With DFT (r2SCAN), we obtain for SrCa3Pd (Pm-3m) an unscreened Drude plasma energy of 3.38 eV, an energy of the lowest plasmon mode of 4.51 eV, an optical transparency window width ΔE above the plasmon of 0.00 eV, a plasmonic FOM (−Re ε/Im ε) at 633 nm of 1.0, a solar absorptance α_s (opaque) of 35 % and a fraction of daylight transmitted by a 10-nm-thick film of 53 %.

With DFT (r2SCAN), we obtain for trigonal As₂LaNi₂Sr (P3̄m1) an unscreened Drude plasma energy of 3.21 eV, a minimum principal-axis bare plasma energy ħω_p,min of 0.47 eV, an energy of the lowest plasmon mode of 13.71 eV, a solar absorptance α_s (opaque) of 54 %, a fraction of daylight transmitted by a 10-nm-thick film of 46 % and a bandwidth of hyperbolic dispersion of 0.12 eV.

With DFT (r2SCAN), we obtain for La2NiAuN (P4/mmm) an unscreened Drude plasma energy of 4.51 eV, a minimum principal-axis bare plasma energy ħω_p,min of 4.29 eV, an energy of the lowest plasmon mode of 10.38 eV, a plasmonic FOM (−Re ε/Im ε) at 633 nm of 0.17, a solar absorptance α_s (opaque) of 44 % and a fraction of daylight transmitted by a 10-nm-thick film of 33 %.

With DFT (r2SCAN), we obtain for orthorhombic Pd₂Sc₃Zn₉ (Immm) an unscreened Drude plasma energy of 3.83 eV, a minimum principal-axis bare plasma energy ħω_p,min of 3.22 eV, an energy of the lowest plasmon mode of 13.31 eV, a plasmonic FOM (−Re ε/Im ε) at 633 nm of 0.65, a solar absorptance α_s (opaque) of 34 % and a fraction of daylight transmitted by a 10-nm-thick film of 31 %.

Calculations on SrCu2Al5 (Immm) with DFT (r2SCAN) yield an unscreened Drude plasma energy of 5.07 eV, a minimum principal-axis bare plasma energy ħω_p,min of 4.40 eV, an energy of the lowest plasmon mode of 14.06 eV, a solar absorptance α_s (opaque) of 39 %, a fraction of daylight transmitted by a 10-nm-thick film of 11 % and a bandwidth of hyperbolic dispersion of 0.06 eV.

With DFT (r2SCAN), we obtain for RhInBi (F-43m) an unscreened Drude plasma energy of 5.55 eV, an energy of the lowest plasmon mode of 12.52 eV, a solar absorptance α_s (opaque) of 39 %, a fraction of daylight transmitted by a 10-nm-thick film of 19 % and a mean interband ε″ (800–2500 nm) of 23.

Calculations on NaRh2GeAs (I4mm) with DFT (r2SCAN) yield an unscreened Drude plasma energy of 4.11 eV, a minimum principal-axis bare plasma energy ħω_p,min of 3.63 eV, an energy of the lowest plasmon mode of 15.72 eV, a solar absorptance α_s (opaque) of 49 %, a fraction of daylight transmitted by a 10-nm-thick film of 25 % and a bandwidth of hyperbolic dispersion of 0.00 eV.

With DFT (r2SCAN), we obtain for tetragonal CuTi₄Zn₅ (P4/mmm) an unscreened Drude plasma energy of 4.63 eV, a minimum principal-axis bare plasma energy ħω_p,min of 3.22 eV, an energy of the lowest plasmon mode of 14.93 eV, a plasmonic FOM (−Re ε/Im ε) at 633 nm of 0.01, a solar absorptance α_s (opaque) of 42 % and a fraction of daylight transmitted by a 10-nm-thick film of 27 %.

Calculations on orthorhombic BiPd₂ (Cmc2₁) with DFT (r2SCAN) yield an unscreened Drude plasma energy of 3.04 eV, a plasmonic FOM (−Re ε/Im ε) at 633 nm of 0.34, a solar absorptance α_s (opaque) of 37 %, a fraction of daylight transmitted by a 10-nm-thick film of 26 %, a bandwidth of hyperbolic dispersion of 0.00 eV and a mean interband ε″ (800–2500 nm) of 55.

Calculations on monoclinic Ca₅Ga₂Sn₅ (C2/m) with DFT (r2SCAN) yield an unscreened Drude plasma energy of 3.12 eV, a minimum principal-axis bare plasma energy ħω_p,min of 2.41 eV, an energy of the lowest plasmon mode of 12.72 eV, a plasmonic FOM (−Re ε/Im ε) at 633 nm of 0.03, a solar absorptance α_s (opaque) of 42 % and a fraction of daylight transmitted by a 10-nm-thick film of 26 %.

With DFT (r2SCAN), we obtain for tetragonal LaNiSb₂ (I4/mmm) an unscreened Drude plasma energy of 3.75 eV, a minimum principal-axis bare plasma energy ħω_p,min of 1.85 eV, an energy of the lowest plasmon mode of 14.50 eV, a solar absorptance α_s (opaque) of 45 %, a fraction of daylight transmitted by a 10-nm-thick film of 34 % and a bandwidth of hyperbolic dispersion of 0.00 eV.

Calculations on monoclinic PdRh₃Zr₄ (Pm) with DFT (r2SCAN) yield an unscreened Drude plasma energy of 3.14 eV, a minimum principal-axis bare plasma energy ħω_p,min of 3.01 eV, an energy of the lowest plasmon mode of 12.88 eV, a solar absorptance α_s (opaque) of 45 %, a fraction of daylight transmitted by a 10-nm-thick film of 22 % and a bandwidth of hyperbolic dispersion of 0.00 eV.

Calculations on Co3NiSi4 (R3) with DFT (r2SCAN) yield an unscreened Drude plasma energy of 3.19 eV, a minimum principal-axis bare plasma energy ħω_p,min of 2.51 eV, an energy of the lowest plasmon mode of 22.08 eV, a solar absorptance α_s (opaque) of 55 %, a fraction of daylight transmitted by a 10-nm-thick film of 25 % and a bandwidth of hyperbolic dispersion of 0.01 eV.

Calculations on monoclinic Mg₈Pt₂Sn (C2/m) with DFT (r2SCAN) yield an unscreened Drude plasma energy of 5.06 eV, a minimum principal-axis bare plasma energy ħω_p,min of 4.53 eV, an energy of the lowest plasmon mode of 12.65 eV, a plasmonic FOM (−Re ε/Im ε) at 633 nm of 0.56, a solar absorptance α_s (opaque) of 30 % and a fraction of daylight transmitted by a 10-nm-thick film of 21 %.

With DFT (r2SCAN), we obtain for B2 AlSc (Pm3̄m) an unscreened Drude plasma energy of 3.66 eV, an energy of the lowest plasmon mode of 14.57 eV, a plasmonic FOM (−Re ε/Im ε) at 633 nm of 0.04, a solar absorptance α_s (opaque) of 44 %, a fraction of daylight transmitted by a 10-nm-thick film of 17 % and a mean interband ε″ (800–2500 nm) of 18.

With DFT (r2SCAN), we obtain for Mg8Rh2Pt (C2/m) an unscreened Drude plasma energy of 4.89 eV, a minimum principal-axis bare plasma energy ħω_p,min of 4.70 eV, an energy of the lowest plasmon mode of 13.26 eV, a plasmonic FOM (−Re ε/Im ε) at 633 nm of 0.47, a solar absorptance α_s (opaque) of 34 % and a fraction of daylight transmitted by a 10-nm-thick film of 31 %.

With DFT (r2SCAN), we obtain for orthorhombic Mo₅TaV₆ (Cmmm) an unscreened Drude plasma energy of 6.34 eV, a minimum principal-axis bare plasma energy ħω_p,min of 5.67 eV, an energy of the lowest plasmon mode of 11.22 eV, a plasmonic FOM (−Re ε/Im ε) at 633 nm of 0.01, a solar absorptance α_s (opaque) of 33 % and a fraction of daylight transmitted by a 10-nm-thick film of 15 %.

With DFT (r2SCAN), we obtain for tetragonal NbRh₆Sn (P4/mmm) an unscreened Drude plasma energy of 4.63 eV, a minimum principal-axis bare plasma energy ħω_p,min of 3.94 eV, an energy of the lowest plasmon mode of 21.07 eV, a solar absorptance α_s (opaque) of 34 %, a fraction of daylight transmitted by a 10-nm-thick film of 10 % and a bandwidth of hyperbolic dispersion of 0.00 eV.

With DFT (r2SCAN), we obtain for orthorhombic SSc₂Si (Cmcm) an unscreened Drude plasma energy of 3.04 eV, a minimum principal-axis bare plasma energy ħω_p,min of 2.67 eV, an energy of the lowest plasmon mode of 18.08 eV, a solar absorptance α_s (opaque) of 53 %, a fraction of daylight transmitted by a 10-nm-thick film of 42 % and a bandwidth of hyperbolic dispersion of 0.00 eV.

With DFT (r2SCAN), we obtain for tetragonal CrIr₂Ti₃ (P4/mmm) an unscreened Drude plasma energy of 3.42 eV, a minimum principal-axis bare plasma energy ħω_p,min of 2.40 eV, an energy of the lowest plasmon mode of 13.76 eV, a solar absorptance α_s (opaque) of 42 %, a fraction of daylight transmitted by a 10-nm-thick film of 16 % and a bandwidth of hyperbolic dispersion of 0.00 eV.

With DFT (r2SCAN), we obtain for cubic OTiZr₃ (Pm3̄m) an unscreened Drude plasma energy of 4.29 eV, an energy of the lowest plasmon mode of 9.01 eV, a plasmonic FOM (−Re ε/Im ε) at 633 nm of 0.02, a solar absorptance α_s (opaque) of 41 %, a fraction of daylight transmitted by a 10-nm-thick film of 17 % and a mean interband ε″ (800–2500 nm) of 32.

With DFT (r2SCAN), we obtain for tetragonal ordered LaCu₂Ga₀.₅Al₁.₅ (P4̄m2) an unscreened Drude plasma energy of 4.71 eV, a minimum principal-axis bare plasma energy ħω_p,min of 4.00 eV, an energy of the lowest plasmon mode of 13.19 eV, a plasmonic FOM (−Re ε/Im ε) at 633 nm of 0.17, a solar absorptance α_s (opaque) of 37 % and a fraction of daylight transmitted by a 10-nm-thick film of 32 %.

With DFT (r2SCAN), we obtain for trigonal Au₄Ga₂Sc₃Zn₂ (P3̄m1) an unscreened Drude plasma energy of 3.72 eV, a minimum principal-axis bare plasma energy ħω_p,min of 3.60 eV, an energy of the lowest plasmon mode of 12.23 eV, a plasmonic FOM (−Re ε/Im ε) at 633 nm of 0.19, a solar absorptance α_s (opaque) of 41 % and a fraction of daylight transmitted by a 10-nm-thick film of 25 %.

With DFT (r2SCAN), we obtain for monoclinic AuGe₃La₂ (C2/m) an unscreened Drude plasma energy of 2.62 eV, a minimum principal-axis bare plasma energy ħω_p,min of 2.40 eV, an energy of the lowest plasmon mode of 13.18 eV, a solar absorptance α_s (opaque) of 50 %, a fraction of daylight transmitted by a 10-nm-thick film of 26 % and a bandwidth of hyperbolic dispersion of 0.00 eV.

Calculations on AlB2-type B₂Sc with DFT (r2SCAN) yield an unscreened Drude plasma energy of 5.57 eV, a minimum principal-axis bare plasma energy ħω_p,min of 5.32 eV, an energy of the lowest plasmon mode of 1.40 eV, an interband absorption edge of 1.24 eV, an optical transparency window width ΔE above the plasmon of 0.00 eV and a solar absorptance α_s (opaque) of 50 %.

With DFT (r2SCAN), we obtain for tetragonal AlAu₃Ga₄Sr₂ (P4̄m2) an unscreened Drude plasma energy of 5.25 eV, a minimum principal-axis bare plasma energy ħω_p,min of 4.12 eV, an energy of the lowest plasmon mode of 12.72 eV, a plasmonic FOM (−Re ε/Im ε) at 633 nm of 0.28, a solar absorptance α_s (opaque) of 35 % and a fraction of daylight transmitted by a 10-nm-thick film of 25 %.

Calculations on orthorhombic Al₅Mg₂Pt₃ (Cmc2₁) with DFT (r2SCAN) yield an unscreened Drude plasma energy of 4.21 eV, a minimum principal-axis bare plasma energy ħω_p,min of 3.42 eV, an energy of the lowest plasmon mode of 16.99 eV, a plasmonic FOM (−Re ε/Im ε) at 633 nm of 0.52, a solar absorptance α_s (opaque) of 30 % and a fraction of daylight transmitted by a 10-nm-thick film of 25 %.

Calculations on rhombohedral AlGa₃Zn₃ (R3̄) with DFT (r2SCAN) yield an unscreened Drude plasma energy of 9.52 eV, a minimum principal-axis bare plasma energy ħω_p,min of 8.98 eV, an energy of the lowest plasmon mode of 13.73 eV, a plasmonic FOM (−Re ε/Im ε) at 633 nm of 2.0, a solar absorptance α_s (opaque) of 9 % and a fraction of daylight transmitted by a 10-nm-thick film of 9 %.

With DFT (r2SCAN), we obtain for cubic GaIrSc₂ (Fm3̄m) an unscreened Drude plasma energy of 4.43 eV, an energy of the lowest plasmon mode of 13.59 eV, a plasmonic FOM (−Re ε/Im ε) at 633 nm of 0.14, a solar absorptance α_s (opaque) of 47 %, a fraction of daylight transmitted by a 10-nm-thick film of 50 % and a mean interband ε″ (800–2500 nm) of 32.

With DFT (r2SCAN), we obtain for CuAu2GeSe4 (I-4) an unscreened Drude plasma energy of 2.65 eV, a minimum principal-axis bare plasma energy ħω_p,min of 2.50 eV, an energy of the lowest plasmon mode of 14.57 eV, a solar absorptance α_s (opaque) of 67 %, a fraction of daylight transmitted by a 10-nm-thick film of 62 % and a bandwidth of hyperbolic dispersion of 0.00 eV.

With DFT (r2SCAN), we obtain for monoclinic La₈NiSn₂ (C2/m) an unscreened Drude plasma energy of 1.97 eV, a minimum principal-axis bare plasma energy ħω_p,min of 1.53 eV, an energy of the lowest plasmon mode of 11.37 eV, a plasmonic FOM (−Re ε/Im ε) at 633 nm of 0.09, a solar absorptance α_s (opaque) of 40 % and a fraction of daylight transmitted by a 10-nm-thick film of 23 %.

Calculations on tetragonal NbPt₁₂Y₃ (P4/mmm) with DFT (r2SCAN) yield an unscreened Drude plasma energy of 3.46 eV, an energy of the lowest plasmon mode of 12.90 eV, a solar absorptance α_s (opaque) of 43 %, a fraction of daylight transmitted by a 10-nm-thick film of 12 %, a bandwidth of hyperbolic dispersion of 0.00 eV and a mean interband ε″ (800–2500 nm) of 22.